Computed values

[r2SCAN+rVV10] polar Pca2₁ HfO2 with cation-site fractions of 6.25% Sc and 6.25% Ta, stress-free, one quasi-random Hf28Sc2Ta2O64 cell: V/N_cation = 32.91 Å3, mean polar displacement of the anions from their fluorite sites = 0.286 Å
[r2SCAN+rVV10] La-doped monoclinic Hf0.5Zr0.5O2 (P21/c) with La on 6.25% of cation sites and charge-compensating vacancies on 1.56% of O sites, clamped to the polar phase's (111) plane at +3% biaxial strain, in its own lowest orientation, one quasi-random Hf15Zr15La2O63 cell: V/N_cation = 34.65 Å3, average in-plane normal stress, (σ1 + σ2)/2, tension positive = 1.0 GPa
[r2SCAN+rVV10] Al0.75Sc0.25N (wurtzite), Ge content 18.8% of cation sites, compensating cation vacancies 6.25% of cation sites, stress-free, one quasi-random Al24Sc12Ge9N48 cell: V/N_cation = 22.76 Å3, lattice parameter ratio c/a = 1.527, ⟨u⟩ = 0.4046
[r2SCAN+rVV10] w-GaN:La with La at 33.3% of cation sites, (0001) film at +2% biaxial strain, one quasi-random Ga32La16N48 cell: V/N_cation = 28.70 Å3, lattice parameter ratio c/a = 1.546, ⟨u⟩ = 0.3897, average in-plane normal stress, (σ1 + σ2)/2, tension positive = 3.5 GPa
[r2SCAN+rVV10] wurtzite AlN with 8.33% Mg and 8.33% Hf on the cation sublattice, stress-free, one quasi-random Al40Mg4Hf4N48 cell: V/N_cation = 21.77 Å3, lattice parameter ratio c/a = 1.576, ⟨u⟩ = 0.3864
[r2SCAN+rVV10] Dy-substituted polar orthorhombic Hf0.5Zr0.5O2 with Dy on 6.25% of cation sites and 1.56% of the O sites vacant to compensate it, stress-free, one quasi-random Hf15Zr15Dy2O63 cell, lowest unconstrained path found for polarization reversal in 32 formula units (remark: 4f levels left out): cell volume per cation at the saddle point = 33.85 Å3, calculated electronic band gap (at the transition state) = 4.19 eV
[r2SCAN+rVV10] Al-substituted polar orthorhombic Hf0.5Zr0.5O2 with Al on 6.25% of cation sites and 1.56% of the O sites vacant to compensate it, (111) film at 0% biaxial strain, one quasi-random Hf15Zr15Al2O63 cell, lowest unconstrained path found for polarization reversal in 32 formula units (remark: the saddle is unconfirmed): cell volume per cation at the saddle point = 33.37 Å3, calculated electronic band gap (at the transition state) = 4.14 eV
[r2SCAN+rVV10] t-ZrO2 (space group P42/nmc) with uncompensated vacancies on 3.12% of the O sublattice, clamped to the polar phase's (001) plane at 0% biaxial strain, in its own lowest orientation, Zr32O62 cell: V/N_cation = 33.80 Å3, average in-plane normal stress, (σ1 + σ2)/2, tension positive = 1.9 GPa